Relaxed structures from a DFT study of S on O's site next to Sn on Si's site in SiO2 (P3221)

They can include metastable forms and reference structures, such as a clean host or a free molecule. Learned potentials proposed many of the starting structures, and made any amorphous part.

A periodic cell (O95SSi47Sn, charge -1, net moment 1 μB), relaxed in HSE06:
144
Lattice="-12.2981 4.2602 0 -2.4596 -12.7805 0 7.3788 4.2602 10.8321" pbc="T T T"
Si -8.566 -6.301 0.047
Si -3.603 -6.314 0.042
Si -8.614 2.204 0.135
O -11.952 2.833 0.486
O -4.629 -10.27 0.649
O -4.619 -1.683 0.592
O -11.968 -6.058 0.658
O -7.103 -6.044 0.666
O -2.184 -6.022 0.731
O -9.535 -1.822 0.656
O -7.11 2.419 0.666
O -2.159 -11.002 1.136
O -12.015 -2.471 1.112
O -7.054 -2.505 1.088
O -2.134 -2.33 1.088
O -9.557 -6.845 1.201
O -4.636 -6.827 1.165
O -4.624 1.777 1.157
O -9.595 2.026 1.391
Si -3.594 -2.162 1.743
Si -11.146 2.225 1.74
Si -3.603 -10.748 1.797
Si -6.075 -6.524 1.808
Si -8.493 -2.313 1.791
Si -6.072 1.979 1.823
Si -11.005 -6.545 1.854
Si -1.116 -6.492 1.853
O 0.359 -3.396 2.021
O -8.928 -3.731 2.412
O -4.111 -3.555 2.374
O -11.623 -7.879 2.52
O -6.589 -7.889 2.481
O -1.592 -7.884 2.508
O -6.532 0.596 2.496
O -1.653 0.668 2.481
O -3.514 -9.611 2.934
O -5.954 -5.361 2.913
O -8.378 -1.183 2.934
O -3.547 -1.068 2.927
O -10.9 -5.396 2.957
O -1.017 -5.366 3.002
O 1.141 -1.054 3.017
O -6.011 3.13 2.955
Si -0.155 -4.05 3.407
Si -5.021 -4.21 3.538
Si -7.555 -8.502 3.612
Si -2.563 -8.511 3.627
Si -9.995 -4.191 3.561
Si -7.484 -0.051 3.637
Si -2.614 0.046 3.617
Si 2.185 -0.004 3.659
O -10.89 -2.967 3.975
O -3.496 -7.36 4.249
O -8.496 -7.342 4.204
O 1.165 -4.302 4.245
O -5.97 -3.114 4.232
O -1.17 -3.049 4.188
O -3.555 1.193 4.245
O -8.396 1.11 4.265
O 1.249 1.101 4.352
O -4.063 -4.836 4.668
O -1.695 -9.185 4.801
O -9.147 -4.848 4.787
O -6.552 -0.655 4.807
O -1.729 -0.585 4.808
O -9.162 3.561 4.756
O -4.178 3.669 4.795
Si -8.593 -6.23 5.373
Si -3.613 -6.209 5.37
Si -6.019 -2.036 5.433
Si -1.178 -1.985 5.394
Si -8.58 2.212 5.413
Si -3.658 2.283 5.428
Sn 1.179 -5.905 5.466
Si 1.249 2.232 5.496
O -7.141 -5.979 6.017
O -4.538 -1.789 6.022
O 0.281 -1.745 6.039
O -9.202 -1.611 5.972
O -2.206 -5.936 6.095
O 2.735 2.3 6.096
O -7.155 2.538 6.096
O -2.218 2.492 6.118
O -4.696 -6.692 6.459
O -7.078 5.956 6.536
O 2.718 -2.56 6.571
O -2.122 -2.514 6.595
O -4.685 1.776 6.557
O -6.916 -2.57 6.663
O 0.241 1.841 6.696
S 0.199 -7.697 6.893
Si -6.124 -6.487 7.152
Si -8.423 -2.254 7.19
Si -3.588 -2.305 7.217
Si 1.267 -2.273 7.201
Si 3.792 1.894 7.238
Si -6.124 2.039 7.229
Si -1.246 1.962 7.293
Si -1.432 -6.572 7.372
O -4.114 -3.691 7.84
O -9.09 -3.614 7.761
O -4.141 4.9 7.807
O 0.719 -3.637 7.858
O -1.714 0.526 7.854
O 3.333 0.502 7.901
O -6.609 0.651 7.876
O -2.444 -7.634 8.028
O -6.037 -5.392 8.331
O -1.173 -5.378 8.428
O -3.565 -1.214 8.408
O 1.371 -1.163 8.369
O 3.916 2.993 8.41
O -6.014 3.164 8.382
O 3.939 -5.486 8.451
O -1.296 2.978 8.546
Si 2.291 -8.5 8.929
Si -5.049 -4.315 8.999
Si -0.186 -4.274 9.033
Si -2.635 -0.066 9.045
Si 2.339 -0.062 9.033
Si -5.031 4.28 9.005
Si -7.474 -0.033 9.05
Si -0.46 4.187 9.202
O 1.437 1.12 9.641
O 1.378 -7.419 9.698
O -5.931 -3.167 9.696
O 3.882 -3.18 9.729
O -1.1 -3.139 9.708
O -3.554 1.092 9.669
O -5.906 5.436 9.7
O -4.098 -5.034 10.086
O -4.07 3.609 10.107
O 0.774 3.608 10.067
O 5.749 3.725 10.06
O -1.391 5.09 10.144
O 0.787 -4.905 10.154
O -1.716 -0.668 10.226
O 3.226 -0.694 10.218
O -6.486 -0.629 10.175
Si 1.306 -6.276 10.821
Si -6.031 -2.026 10.828
Si -3.599 2.239 10.807
Si 1.324 2.266 10.768
Si 6.272 2.39 10.755

A periodic cell (O95SSi47Sn, charge +1, net moment 1 μB), relaxed in HSE06:
144
Lattice="-12.2981 4.2602 0 -2.4596 -12.7805 0 7.3788 4.2602 10.8321" pbc="T T T"
Si -6.016 -1.984 0.064
Si -1.173 -1.99 0.083
Si -11.007 -1.947 0.087
O -2.164 -6.244 0.474
O -4.62 -10.295 0.597
O -12.033 -6.006 0.621
O -7.026 2.522 0.647
O -11.994 2.692 0.576
O -7.12 -6.037 0.652
O -4.543 -1.788 0.702
O -9.547 -1.714 0.723
O -2.185 -11.047 1.141
O -9.581 -6.84 1.097
O -4.646 -6.782 1.126
O -4.604 1.739 1.107
O -9.502 1.877 1.094
O -7.048 -2.417 1.227
O -12.017 -2.423 1.266
O -2.046 -2.54 1.358
Si -1.264 -6.705 1.722
Si -11.023 -6.558 1.747
Si -10.97 2.097 1.672
Si -3.647 -10.815 1.774
Si -6.088 -6.52 1.792
Si -6.034 1.994 1.803
Si -8.516 -2.218 1.851
Si -3.566 -2.244 1.903
O -11.528 0.635 2.081
O -1.705 -8.118 2.346
O -11.598 -7.914 2.393
O -1.721 0.59 2.42
O -6.58 -7.892 2.467
O -9.016 -3.622 2.466
O -4.063 -3.644 2.514
O -6.572 0.622 2.47
O -1.513 -5.655 2.938
O -10.886 -5.444 2.906
O -5.992 -5.376 2.926
O -3.614 -9.74 2.975
O 1.369 -1.212 2.978
O -8.474 -1.11 3.033
O -5.944 3.093 2.976
O -3.545 -1.113 3.052
Sn -0.54 -4.105 3.38
Si -2.638 -8.618 3.577
Si -7.515 -8.513 3.622
Si -9.958 -4.321 3.561
Si -5.043 -4.284 3.624
Si -2.644 0.089 3.644
Si -10.012 4.236 3.59
Si -7.483 0.01 3.651
O -8.489 -7.383 4.226
O -3.532 -7.438 4.206
O -10.961 -3.195 4.198
O -3.592 1.25 4.225
O -5.952 -3.127 4.274
O -8.407 1.148 4.325
O 1.328 1.073 4.267
O -1.542 -2.861 4.381
O -9.016 3.661 4.718
O -1.704 -9.204 4.752
O -4.142 -4.952 4.777
O -9.072 -4.909 4.768
O -6.59 -0.654 4.816
O -4.145 3.71 4.832
O -1.706 -0.369 4.888
S 1.301 -4.467 4.956
Si -8.544 -6.294 5.41
Si -3.625 -6.346 5.385
Si -5.994 -2.015 5.436
Si 1.262 2.202 5.418
Si -8.497 2.323 5.435
Si -3.63 2.314 5.445
Si 1.437 -6.563 5.508
Si -1.245 -1.765 5.534
O -2.162 -6.087 6.031
O -4.533 -1.699 6.031
O 0.304 -1.722 5.991
O 2.727 2.464 6.037
O -7.091 -6.051 6.056
O -9.4 -2.25 6.105
O -2.177 2.532 6.102
O -7.063 2.579 6.099
O -4.631 -6.849 6.54
O 0.289 -6.798 6.566
O 2.76 -2.38 6.592
O 0.264 1.724 6.592
O -4.627 1.789 6.601
O -7.1 5.995 6.561
O -6.898 -2.583 6.654
O -2.097 -2.216 6.817
Si -6.066 -6.536 7.208
Si -1.178 -6.547 7.218
Si 1.286 -2.174 7.205
Si 3.746 2.003 7.198
Si -8.35 -2.464 7.318
Si -3.631 -2.133 7.298
Si -6.074 2.04 7.258
Si -1.18 2.002 7.255
O -4.114 -3.56 7.845
O 0.776 -3.592 7.799
O -1.639 -7.926 7.878
O -1.749 0.649 7.916
O -6.625 0.657 7.869
O 3.222 0.652 7.891
O -4.159 4.914 7.922
O -8.803 -3.793 8.091
O 3.86 -5.455 8.293
O -5.928 -5.387 8.326
O -1.063 -5.38 8.314
O 3.835 3.177 8.299
O 1.305 -1.073 8.374
O -6.003 3.14 8.434
O -1.043 3.104 8.428
O -3.704 -1.035 8.474
Si -5.027 -4.235 8.988
Si -0.139 -4.237 8.979
Si -7.564 -0.031 8.983
Si 2.298 0.012 9.044
Si 2.309 -8.553 9.073
Si -2.674 0.041 9.092
Si -0.097 4.239 9.057
Si -5.078 4.284 9.083
O 1.391 -7.329 9.572
O 3.693 -3.223 9.592
O -1.072 -3.105 9.623
O -6.001 -3.146 9.665
O -1.013 5.407 9.674
O 1.403 1.133 9.762
O -3.567 1.182 9.781
O -6.021 5.407 9.764
O 0.789 -4.868 10.135
O -4.034 -4.842 10.106
O 3.249 -0.688 10.138
O -6.648 -0.648 10.157
O -1.72 -0.634 10.204
O 0.865 3.647 10.21
O -4.136 3.675 10.237
O 5.463 3.571 10.362
Si 3.707 -2.101 10.749
Si 1.305 -6.253 10.777
Si -6.105 -2.016 10.812
Si -1.181 -2.022 10.811
Si -1.078 6.571 10.784

A periodic cell (O95SSi47Sn, charge +2), relaxed in HSE06:
144
Lattice="-12.2981 4.2602 0 -2.4596 -12.7805 0 7.3788 4.2602 10.8321" pbc="T T T"
Si -8.534 -6.234 0.038
Si -6.162 -2.077 0.035
Si -11.024 -2.022 0.014
O -2.174 -6.204 0.444
O -11.971 2.856 0.501
O -12.009 -6.002 0.571
O -7.12 2.52 0.631
O -4.646 -10.404 0.673
O -7.089 -5.989 0.705
O -4.652 -2.047 0.655
O -9.593 -1.758 0.697
O -4.635 -6.917 1.003
O -4.663 1.702 1.078
O -9.61 1.774 1.094
O -2.151 -10.983 1.15
O -9.563 -6.724 1.178
O -12.046 -2.532 1.163
O -7.142 -2.543 1.209
O -2.043 -2.366 1.255
Si -1.265 -6.722 1.675
Si -11.057 2.147 1.655
Si -3.597 -10.816 1.819
Si -11.045 -6.504 1.763
Si -5.985 -6.481 1.76
Si -3.606 -2.097 1.807
Si -6.086 2.029 1.759
Si -8.594 -2.255 1.856
O 0.41 -3.45 2.029
O -1.741 -8.095 2.346
O -11.586 -7.886 2.394
O -9.117 -3.617 2.526
O -1.518 0.546 2.512
O -6.612 0.686 2.471
O -6.503 -7.718 2.624
O -5.615 -5.211 2.706
Sn -1.335 -3.742 2.753
O -3.549 -3.478 2.758
O -3.673 -0.851 2.784
O -5.938 3.208 2.837
O -1.478 -5.623 2.859
O -11.025 -5.388 2.928
O -3.618 -9.731 3.01
O 1.354 -1.171 2.951
O -8.468 -1.112 2.985
Si -7.447 -8.552 3.627
Si -2.636 -8.6 3.599
Si -10.077 -4.298 3.623
Si -2.466 -0.134 3.6
Si -7.521 0.024 3.618
Si -10.006 4.252 3.579
Si -4.819 -4.23 3.653
O -5.758 -3.04 4.142
O -1.629 -1.437 4.227
O -3.513 -7.414 4.252
O -11.036 -3.163 4.285
O -8.464 1.116 4.326
O 1.311 1.076 4.252
O -8.403 -7.534 4.421
O -4.009 3.381 4.587
O -9.142 -4.991 4.74
O -0.658 -3.717 4.73
O -6.546 -0.619 4.734
O -3.08 0.843 4.68
O -9.039 3.641 4.714
O -1.682 -9.188 4.753
O -4.01 -4.918 4.834
S 1.015 -4.264 4.788
Si -6.01 -1.989 5.362
Si 1.289 2.211 5.399
Si -8.507 2.3 5.422
Si -3.59 -6.358 5.463
Si -8.558 -6.312 5.456
Si 1.265 -6.333 5.458
Si -1.053 -2.234 5.527
Si -3.471 2.194 5.511
O -9.526 -1.836 5.965
O 2.768 2.429 5.991
O -7.039 2.538 6.032
O -7.102 -5.973 6.062
O -4.594 -1.726 6.079
O 0.298 -1.681 6.129
O -2.169 -6.122 6.161
O -2.12 2.67 6.238
O -7.064 -2.608 6.413
O -4.67 -6.8 6.561
O 0.292 -6.756 6.641
O -2.177 -2.546 6.588
O 2.794 -2.396 6.619
O 0.307 1.736 6.587
O -4.582 1.79 6.597
O -7.081 6.02 6.654
Si -8.488 -2.329 7.116
Si -6.111 -6.508 7.217
Si -6.053 2.028 7.203
Si 3.728 2 7.208
Si -1.152 -6.546 7.331
Si -3.634 -2.26 7.256
Si 1.342 -2.236 7.274
Si -1.105 2.013 7.307
O -9.048 -3.679 7.799
O -4.174 -3.645 7.844
O -6.555 0.623 7.804
O -1.69 0.611 7.849
O 0.779 -3.613 7.886
O 3.211 0.649 7.909
O -4.194 4.905 7.867
O -1.594 -7.937 7.99
O 3.91 -5.454 8.242
O 3.729 3.184 8.308
O -6.033 -5.401 8.384
O -1.066 -5.382 8.438
O -3.507 -1.165 8.414
O 1.348 -1.138 8.437
O -6.038 3.137 8.381
O -0.962 3.032 8.54
Si 2.225 -8.47 8.925
Si -7.524 -0.018 8.915
Si -5.104 -4.251 9.017
Si -2.59 0.002 9.046
Si -5.083 4.251 9.035
Si -0.131 -4.232 9.076
Si 2.281 0.01 9.053
Si -0.088 4.235 9.136
O 3.751 -3.154 9.462
O 1.351 -7.284 9.555
O -6.044 -3.102 9.635
O -1.067 -3.093 9.71
O -3.542 1.129 9.682
O 1.292 1.118 9.675
O -1.072 5.381 9.681
O -5.981 5.405 9.761
O -6.651 -0.604 10.14
O -4.154 -4.872 10.158
O 0.817 -4.835 10.236
O -1.646 -0.592 10.207
O 3.222 -0.641 10.2
O -4.158 3.613 10.182
O 5.515 3.655 10.159
O 0.835 3.645 10.33
Si 3.716 -2.103 10.678
Si 6.296 2.406 10.735
Si 1.29 -6.264 10.807
Si -6.099 -1.973 10.79
Si -1.178 6.532 10.802

A periodic cell (O95SSi47Sn, charge +3, net moment 1 μB), relaxed in HSE06:
144
Lattice="-12.2981 4.2602 0 -2.4596 -12.7805 0 7.3788 4.2602 10.8321" pbc="T T T"
Si -6.027 -10.522 0.015
Si -1.273 -2.157 0.078
O -4.57 -10.223 0.629
O -7.051 -6.069 0.602
O -11.968 -5.979 0.648
O -2.201 -5.968 0.605
O -6.949 2.552 0.586
O -9.639 -1.762 0.673
O -4.647 -1.794 0.655
O -12.08 2.199 0.748
O -2.119 -11.066 1.116
O -12.032 -2.571 1.115
O -9.428 2.034 1.075
O -9.509 -6.751 1.162
O -4.605 -6.745 1.201
O -7.104 -2.376 1.209
O -4.543 1.766 1.217
O -2.24 -2.631 1.269
Si -1.165 -6.464 1.697
Si -10.851 2.273 1.698
Si -3.556 -10.733 1.769
Si -10.957 -6.479 1.794
Si -6.089 -6.545 1.803
Si -8.581 -2.271 1.768
Si -6.006 2.057 1.798
Si -3.697 -2.26 1.858
O -6.62 0.683 2.448
O -1.658 0.7 2.449
O -11.486 -7.855 2.459
O -6.589 -7.922 2.462
O -9.013 -3.591 2.531
O -0.793 -5.021 2.622
O -4.223 -3.596 2.589
O -1.693 -7.544 2.711
O -3.401 -9.577 2.878
O -6.092 -5.407 2.949
O -3.554 -1.082 2.945
O -8.635 -0.984 2.897
O 1.347 -1 2.934
O -10.898 -5.365 2.955
O -6.01 3.133 2.989
Sn -10.454 0.211 3.283
Si -7.521 -8.51 3.64
Si -7.474 0.017 3.598
Si -2.608 0.06 3.571
Si -9.952 4.37 3.638
Si -2.626 -8.446 3.693
Si -9.972 -4.266 3.657
Si -5.2 -4.298 3.673
S -1.629 -4.443 3.792
O -0.963 -3.074 4.035
O -8.611 1.057 4.244
O -8.448 -7.365 4.283
O -6.147 -3.174 4.327
O -10.904 -3.097 4.259
O -3.532 1.151 4.285
O 1.43 1.21 4.325
O -3.688 -7.452 4.372
O -1.623 -0.621 4.679
O -9.058 3.59 4.731
O -1.652 -9.072 4.805
O -4.269 -4.951 4.825
O -9.075 -4.888 4.829
O 1.098 -4.862 4.842
O -6.678 -0.685 4.76
O -4.152 3.638 4.81
Si -1.145 -1.959 5.368
Si -8.557 2.258 5.449
Si -3.612 2.268 5.449
Si -8.548 -6.273 5.465
Si -3.75 -6.321 5.517
Si 1.385 -6.327 5.501
Si -6.1 -2.038 5.463
Si 1.332 2.347 5.479
O 0.319 -1.856 5.974
O -4.603 -1.726 5.957
O -7.06 2.347 5.965
O -7.113 -5.986 6.138
O -2.263 -6.04 6.089
O -2.157 2.518 6.085
O 2.782 2.595 6.122
O -9.468 -1.981 6.177
O -2.195 -2.619 6.367
O 0.239 -6.702 6.541
O 2.738 -2.513 6.581
O -4.611 1.729 6.6
O 0.317 1.828 6.612
O -7.104 5.971 6.598
O -4.692 -6.796 6.714
O -6.99 -2.48 6.718
Si -3.615 -2.29 7.104
Si -1.208 -6.525 7.217
Si 1.272 -2.29 7.229
Si -6.083 1.926 7.204
Si -1.149 2.027 7.241
Si -6.153 -6.507 7.321
Si 3.761 2.01 7.266
Si -8.458 -2.359 7.372
O -4.196 -3.661 7.697
O -1.678 -7.933 7.831
O -1.629 0.61 7.838
O 0.754 -3.667 7.854
O -6.624 0.562 7.858
O 3.16 0.638 7.862
O -4.253 4.901 7.93
O -8.898 -3.747 8.045
O -3.429 -1.216 8.28
O 1.297 -1.127 8.332
O -6.101 3.077 8.33
O -1.126 -5.422 8.387
O -1.113 3.12 8.432
O 3.829 -5.45 8.478
O -6.02 -5.399 8.49
O 3.889 3.08 8.462
Si -0.167 -4.298 9.029
Si -5.036 -4.214 8.957
Si -2.554 -0.056 8.973
Si 2.228 0.005 9.014
Si -5.184 4.199 9.025
Si -0.142 4.263 9.013
Si 2.367 -8.587 9.141
Si -7.538 -0.017 9.061
O -5.92 -3.055 9.631
O -3.533 1.056 9.622
O 1.435 -7.42 9.73
O -1.1 -3.149 9.654
O 3.817 -3.123 9.669
O 1.289 1.123 9.702
O -6.145 5.274 9.741
O -1.035 5.445 9.657
O -3.971 -4.76 10.051
O 0.776 -4.92 10.174
O -6.58 -0.574 10.239
O -1.647 -0.641 10.167
O 3.155 -0.636 10.167
O -4.23 3.549 10.163
O 0.795 3.663 10.182
O 5.689 3.537 10.347
Si -0.992 6.658 10.701
Si -6.032 -1.974 10.819
Si -1.137 -2.028 10.811
Si 3.7 -1.999 10.811
Si -3.661 2.175 10.752
Si 1.283 2.277 10.821

A periodic cell (O95SSi47Sn, charge +3, net moment 1 μB), relaxed in HSE06:
144
Lattice="-12.2981 4.2602 0 -2.4596 -12.7805 0 7.3788 4.2602 10.8321" pbc="T T T"
Si -11.013 -2.011 0.025
O -2.173 -6.106 0.496
O -11.989 -6.018 0.531
O -4.647 -1.992 0.564
O -7.144 2.492 0.597
O -11.979 2.713 0.573
O -4.637 -10.426 0.697
O -7.067 -5.999 0.689
O -9.58 -1.754 0.709
O -4.613 -6.895 1.016
O -2.127 -10.995 1.148
O -9.537 -6.756 1.113
O -9.609 1.72 1.148
O -4.672 1.752 1.053
O -12.041 -2.492 1.184
O -7.105 -2.497 1.208
O -2.066 -2.41 1.208
Si -1.255 -6.657 1.706
Si -11.011 -6.518 1.709
Si -3.64 -2.102 1.738
Si -6.104 2.036 1.73
Si -3.568 -10.83 1.828
Si -5.983 -6.5 1.761
Si -11.03 2.122 1.753
Si -8.562 -2.244 1.852
O 0.455 -3.432 2.349
O -1.74 -8.03 2.367
O -11.541 -7.882 2.379
O -9.041 -3.628 2.509
O -1.46 0.514 2.527
O -6.599 0.681 2.452
O -6.493 -7.76 2.598
O -5.663 -5.234 2.734
O -3.613 -3.475 2.705
O -3.65 -0.862 2.727
Sn -1.42 -3.66 2.775
O -5.993 3.226 2.799
O -1.425 -5.55 2.909
O -10.981 -5.386 2.86
O -3.575 -9.743 3.014
O -8.473 -1.108 3
O 1.391 -1.12 2.981
Si -7.422 -8.617 3.596
Si -2.631 -8.58 3.605
Si -10.002 -4.348 3.571
Si -4.864 -4.228 3.646
Si -2.43 -0.203 3.56
Si -7.509 0.036 3.606
Si -9.954 4.3 3.586
O -5.791 -3.033 4.145
O -1.617 -1.632 4.116
O -3.535 -7.406 4.246
O -10.957 -3.195 4.253
O -8.466 1.133 4.299
O 1.372 1.131 4.254
O -3.984 3.203 4.45
O -8.312 -7.614 4.479
O -9.103 -5.061 4.694
O -6.537 -0.599 4.732
O -2.986 0.691 4.734
O -8.985 3.681 4.718
O -1.665 -9.143 4.765
O -3.998 -4.889 4.805
S 0.99 -4.252 4.833
O -0.592 -3.805 4.873
Si -3.594 -6.333 5.442
Si -6.017 -1.975 5.364
Si -8.476 2.32 5.4
Si 1.312 2.256 5.409
Si 1.319 -6.462 5.475
Si -8.523 -6.361 5.458
Si -1.041 -2.243 5.545
Si -3.441 2.097 5.466
O -9.539 -1.789 6.012
O -7.017 2.514 6.031
O 2.783 2.488 6.019
O -2.16 -6.088 6.119
O -7.091 -5.963 6.082
O -4.599 -1.748 6.084
O 0.31 -1.643 6.092
O -2.114 2.644 6.183
O -7.077 -2.572 6.422
O -4.649 -6.761 6.565
O 0.271 -6.772 6.603
O -2.181 -2.52 6.58
O 2.784 -2.39 6.568
O -4.563 1.726 6.551
O 0.321 1.755 6.581
O -7.075 5.995 6.639
Si -6.093 -6.501 7.227
Si -8.476 -2.301 7.16
Si -6.016 1.991 7.185
Si 3.745 1.995 7.211
Si -1.179 -6.539 7.304
Si -3.644 -2.256 7.274
Si 1.356 -2.196 7.255
Si -1.107 2.018 7.279
O -9.053 -3.663 7.791
O 0.776 -3.618 7.765
O -6.537 0.597 7.799
O -1.686 0.618 7.835
O -4.143 -3.648 7.884
O 3.195 0.642 7.889
O -4.15 4.895 7.862
O -1.646 -7.914 7.962
O 3.898 -5.427 8.283
O 3.78 3.151 8.341
O -6.035 -5.396 8.396
O -1.036 -5.377 8.4
O -3.506 -1.147 8.412
O 1.354 -1.148 8.448
O -5.971 3.098 8.363
O -1.007 3.052 8.504
Si 2.261 -8.484 8.942
Si -7.507 0.007 8.938
Si -5.112 -4.247 9.035
Si -0.086 -4.232 9.02
Si -2.58 0.016 9.041
Si -5.049 4.235 9.018
Si 2.273 0.028 9.052
Si -0.146 4.257 9.107
O 3.802 -3.095 9.474
O 1.372 -7.314 9.573
O -6.064 -3.083 9.61
O -0.997 -3.075 9.649
O 1.263 1.133 9.644
O -3.528 1.139 9.696
O -5.981 5.388 9.711
O -1.139 5.39 9.664
O -4.22 -4.878 10.217
O 0.892 -4.835 10.153
O -6.646 -0.584 10.166
O -1.621 -0.589 10.185
O 3.208 -0.602 10.214
O -4.146 3.634 10.208
O 5.597 3.661 10.157
O 0.793 3.672 10.29
Si 3.731 -2.054 10.699
Si 6.311 2.364 10.708
Si 1.314 -6.258 10.796
Si -6.092 -1.968 10.781
Si -1.12 -1.977 10.829
Si 1.201 2.218 10.819
Si -1.222 6.512 10.818

A periodic cell (O95SSi47Sn, charge +2), relaxed in HSE06:
144
Lattice="-12.2981 4.2602 0 -2.4596 -12.7805 0 7.3788 4.2602 10.8321" pbc="T T T"
Si -6.04 -10.536 0.047
Si -3.621 -6.218 0.026
Si -6.097 -1.97 0.034
Si -1.287 -2.185 0.1
O -11.955 -6.019 0.616
O -7.035 -6.041 0.603
O -9.607 -1.802 0.581
O -6.97 2.536 0.577
O -4.588 -10.236 0.668
O -2.159 -5.906 0.667
O -4.643 -1.737 0.671
O -12.102 2.205 0.771
O -12.004 -2.641 1.001
O -9.455 2.03 1.048
O -2.119 -11.069 1.087
O -9.489 -6.699 1.187
O -4.587 -6.711 1.218
O -2.277 -2.697 1.246
O -4.575 1.734 1.225
O -7.103 -2.357 1.255
Si -1.057 -6.425 1.699
Si -10.861 2.251 1.717
Si -3.535 -10.727 1.781
Si -10.955 -6.464 1.792
Si -6.08 -6.538 1.806
Si -8.606 -2.245 1.757
Si -6.044 2.031 1.8
Si -3.703 -2.27 1.866
O -6.594 -7.932 2.425
O -11.447 -7.843 2.474
O -9.043 -3.578 2.506
O -6.683 0.678 2.453
O -1.616 0.713 2.484
O -0.522 -5.096 2.631
O -4.36 -3.557 2.556
O -1.61 -7.547 2.669
O -3.347 -9.55 2.862
O -10.952 -5.321 2.928
O -8.74 -0.963 2.856
O 1.367 -0.977 2.921
O -6.11 -5.442 2.991
O -3.492 -1.102 2.951
O -6.023 3.132 2.971
Sn -10.763 0.162 3.255
Si -7.522 -8.517 3.61
Si -10.008 -4.235 3.634
Si -7.595 0.026 3.583
Si -2.562 0.04 3.594
Si -9.939 4.382 3.636
Si -2.564 -8.404 3.656
Si -5.234 -4.295 3.686
S -1.594 -4.493 3.775
O -0.839 -3.046 3.988
O -10.912 -3.042 4.239
O -8.659 1.097 4.237
O -8.437 -7.367 4.263
O -3.622 -7.394 4.315
O -3.514 1.127 4.289
O 1.445 1.25 4.288
O -6.212 -3.217 4.374
O -6.774 -0.717 4.72
O -1.58 -0.621 4.704
O -1.621 -9.033 4.795
O -9.13 -4.897 4.798
O -4.268 -4.922 4.825
O -9.077 3.621 4.762
O -4.142 3.625 4.768
O 1.202 -4.811 4.975
Si -1.101 -2.018 5.302
Si -8.573 -6.269 5.435
Si -8.58 2.257 5.436
Si -3.612 2.261 5.431
Si -3.75 -6.303 5.493
Si 1.383 -6.323 5.529
Si -6.145 -2.028 5.452
Si 1.348 2.375 5.452
O -4.631 -1.717 5.911
O -7.074 2.362 5.949
O 0.308 -1.844 6.034
O -7.157 -5.945 6.125
O -2.164 2.521 6.08
O 2.792 2.608 6.113
O -2.331 -6.049 6.198
O -9.486 -2.092 6.234
O -2.212 -2.668 6.261
O 0.209 -6.717 6.528
O -4.756 -6.845 6.611
O 2.751 -2.482 6.617
O -4.626 1.746 6.58
O 0.329 1.855 6.578
O -7.117 5.954 6.571
O -6.983 -2.433 6.758
Si -3.606 -2.306 7.017
Si -1.215 -6.53 7.245
Si -6.101 1.94 7.181
Si -1.134 2.028 7.215
Si -6.176 -6.508 7.271
Si 1.281 -2.275 7.26
Si 3.764 2.022 7.261
Si -8.446 -2.355 7.423
O -4.199 -3.656 7.655
O -6.632 0.575 7.843
O -1.57 0.595 7.801
O -1.641 -7.951 7.872
O 0.784 -3.654 7.908
O 3.151 0.673 7.889
O -4.289 4.905 7.881
O -8.818 -3.735 8.15
O -3.378 -1.234 8.194
O -6.117 3.083 8.317
O -5.992 -5.417 8.448
O -1.092 -5.431 8.416
O 1.318 -1.118 8.377
O -1.104 3.113 8.414
O 3.922 3.112 8.433
O 3.803 -5.405 8.487
Si -5.022 -4.222 8.918
Si -2.521 -0.077 8.907
Si -5.185 4.199 9
Si -0.144 4.252 9.021
Si -0.148 -4.3 9.061
Si -7.526 0.005 9.063
Si 2.245 0.019 9.051
Si 2.384 -8.583 9.175
O -3.512 1.048 9.516
O -5.918 -3.081 9.607
O -1.052 5.437 9.638
O 1.438 -7.417 9.745
O -1.094 -3.162 9.691
O 3.881 -3.092 9.724
O -6.125 5.277 9.736
O 1.302 1.124 9.756
O -3.959 -4.768 10.014
O -1.645 -0.65 10.131
O -4.203 3.536 10.104
O 0.781 -4.922 10.217
O -6.548 -0.593 10.202
O 3.203 -0.61 10.186
O 0.763 3.658 10.212
O 5.654 3.515 10.396
Si -3.633 2.147 10.666
Si -1.012 6.647 10.687
Si -6.024 -1.995 10.791
Si -1.123 -2.012 10.816
